4H-SiC, fluorine–magnesium complex (F(i)–Mg(Si)), ground-state structure at each charge state q / r2SCAN (remark: the spin is unsure; not checked against measurements) / relaxation volume of the defect with charge +1, electron chemical potential at the VBM: 15.4 Å³ / relaxation volume for q = +1, E_F at the CBM: 15.8 Å³ / linear strain dependence of the formation energy under in-plane biaxial tension on (001), defect charge +1, Fermi level pinned at the valence band edge: -324 meV/% / strain sensitivity of the defect formation energy under [100] uniaxial tensile stress, signed minimum over orientations (q = +1, Fermi level at VBM): -133 meV/% / strain coefficient of the formation energy (tension positive) for uniaxial loading along [100] with free lateral relaxation, most positive over orientations, charge +1, Fermi level at E_V: -128 meV/%
bare Rh(111), band of the antisymmetric Ti-Cl stretch of Cl bonded to Rh and Ti (one mode per cell) at the reacting site after the step TiCl3* → TiCl2* + Cl* (earlier: TiCl4 dissociates at its bond to Cl), 1.0 nm² cell / rev-vdW-DF2 (remark: not checked against measurements; the product may have lower forms) / IR intensity per cell from the dynamic dipole normal to the surface: 0.0 km/mol
the product complex of the gas-phase abstraction Nb(CH3O)5 + O → Nb(CH3O)4(HCHO) + OH, triplet / r2SCAN-D4//ωB97X-D3(BJ) (remark: not checked against measurements) / 298 K enthalpy referenced to the isolated reactants: -195.1 kJ mol⁻¹
rhombohedral perovskite AlLaO3, nitrogen incorporated on the oxygen sublattice (NO), spin-polarized, total moment 1 μB at charge state +2 and 2 μB at charge state +1, not the lowest-energy structure but a metastable one at charge state +1 / HSE06 (remark: one charge is never the lowest (negative U); a lower electronic state was found; such energies were too low in their lab check) / vertical photoionization energy for electron emission from charge state +1: 2.34 eV / vertical transition energy for radiative hole capture, initial charge state +1: 3.13 eV
C_Si near the interface of SiO2 on polar 4H-SiC faces, structure model 3, 0.8 Å into the 4H-SiC from interface 1, the Si face, (0001), of 4H-SiC against SiO2, at a site bonded to 3 C + 1 O, Fermi level at the VBM of 4H-SiC, against graphite and Si / HISS (remark: one site in one model; not checked against measurements) / formation energy of the defect with charge q = +1: 5.39 eV / formation energy of the defect with charge q = 0: 5.69 eV / formation energy of the defect with charge q = -1: 8.54 eV / formation energy of the defect with charge q = -2: 12.08 eV
indium zinc oxide (amorphous, 1 In per 2 Zn), In atom (with a share of the trapped electrons; neighbours O at 2.08, 2.08, 2.32 and 2.36 Å; nearest metal In at 2.91 Å; 3.43 Å from the defect) at interstitial H (charge -1; as a hydroxyl; nearest metals Zn at 2.5 Å, Zn at 2.6 Å, Zn at 2.7 Å, Zn at 2.8 Å and Zn at 2.9 Å) / LAK ΔSCF on r2SCAN geometries (remark: not checked against measurements; a learned potential made the glass; it may ionize in a larger cell; metals trap two of the electrons, and in HSE06 such forms are almost never as stable as charge +1; includes a lasting rearrangement of the glass; without the cell's charged background, about 0.2 eV higher per unit of positive charge) / In 3d binding energy relative to the average for indium in the defect-free film: -0.46 eV
H2O(ads) on C2H5-precovered Ru(10-15) with a C2H5 areal density of 5.9 × 10^14 cm⁻², cell cross-section 1.35 nm^2 / rev-vdW-DF2 (remark: this method missed its lab check on clean surfaces; the layer has a lower arrangement that the search missed; the search may have missed a lower arrangement of the layer) / adsorption energy ΔE_ads (exothermic negative): -0.34 eV
CF2 on fluorinated bixbyite Y2O3(111) (9.3 F/nm²), 0.52 intact molecules per nm² / r2SCAN+rVV10 (remark: not checked against measurements; one of several forms of this termination; at best metastable, as a reacted form is lower in r2SCAN+rVV10) / adsorbate binding energy E_b (more negative = stronger binding): -1.87 eV
Hf0.5Zr0.5O2 in the tetragonal P42/nmc phase with 3.12% anion-site N substitution and compensating vacancies on 1.56% of the O sites, on a (001) polar-phase template at -2% epitaxial strain, in its own energetically favored orientation, one Hf16Zr16O61N2 quasirandom configuration / HSE06 on r2SCAN+rVV10 geometries (remark: not checked against measurements) / calculated VBM–CBM gap (counting any defect levels): 5.10 eV
interstitial O2 in amorphous Ga-Zn-O (Ga:Zn = 1:2), charge 0, as a triplet O2 molecule, with O bonded to Zn at 2.46 Å, and O bonded to Zn at 2.36 Å / r2SCAN (remark: a learned potential made the glass) / interatomic distance in the O–O bond: 1.218 Å / highest harmonic wavenumber of the defect with the host atoms frozen: 1488 cm-1 / mean Bader charge on those oxygen atoms: -0.08 e
a free-standing (111) film of 6 cation layers cut from polar orthorhombic (Pca21) Hf0.5Zr0.5O2, polar axis c, Hf and Zr in alternate planes, with 1 × (OH⁻ added on the positive face and H⁺ added on the negative face), doped with 1 La for Hf and 1 interstitial H per 45 Å² cell, dopants in the outermost cation layer at the polarization's negative face / LDA on r2SCAN+rVV10 geometries (remark: not checked against measurements; sensitive to the arrangement of H) / vacuum-level step change ΔΔE_vac (doped minus undoped, positive minus negative side of the polarisation): 0.98 eV
gas-phase protolysis TaH3Cp2 + CH3SH → TaH2(CH3S)Cp2 + H2 / PBE0-D3(BJ)//ωB97X-D3(BJ) (remark: the same calculation in ωB97M-V missed its lab check on transition metals' reaction enthalpies) / enthalpy change from reactants to products at 298 K: -48.9 kJ mol⁻¹
2H-AlN, nitrogen–scandium complex (N(i)–Sc(Al)), charge +2, spin 1/2, about Cs symmetry, nucleus: Sc with 6 N at 2.00 to 2.34 Å, part of the defect, 2.33 Å from the atom with the most spin / PBEsol on HSE06 geometries / Voronoi spin population of the atom: 0.033 electrons
amorphous In-Ga-Zn oxide (In:Ga:Zn = 1:4:1), O atom (bonded to 2 In and 2 Ga; to 1 In and 2 Ga without the defect; 3.45 Å from the defect) at an O vacancy (charge +2; the missing O was bonded to 1 In and 2 Ga; nearest metals Ga at 2.6 Å, In at 2.6 Å, Ga at 2.8 Å, Ga at 3.0 Å and Ga at 3.2 Å) / LAK on r2SCAN geometries (remark: such values missed their lab check; a learned potential made the glass) / ¹⁷O quadrupole coupling C_Q (eQV_zz/h): -2.25 MHz
ZnF2 (110), ligand transfer F* + Zn(CH3)2 → CH3* + ZnF(CH3), which hands CH3 to a top Zn atom (originally bonded to 5 F), 1.65 nm^2 surface supercell / RPBE//r2SCAN+rVV10 (remark: not checked against measurements) / E_ads before reaction (negative = bound): 0.12 eV / net reaction energy including product desorption, relative to the separated reactants: 1.04 eV / reaction energy before product desorption, relative to the separated reactants: 0.31 eV / reaction energy of the product desorption step: 0.72 eV / ΔE_rxn (separated reactants → separated products, lowest-energy surface configuration found): 0.28 eV
ZrHfO4 [#7], hydrogen–tantalum complex (H(i)–Ta(Hf)), polar orthorhombic phase, Hf and Zr in alternate (001) planes, charge -1, C1 symmetry, atom: the defect's H, with 1 Ta, 1 Zr, 3 O and 1 Hf as neighbours / r2SCAN / highest local vibrational mode (LVM) frequency with only this atom allowed to move: 1650 cm-1 / ν̃_E (intermediate-stiffness axis, all other atoms fixed): 1434 cm-1 / ν̃_E (softest axis, all other atoms fixed): 967 cm-1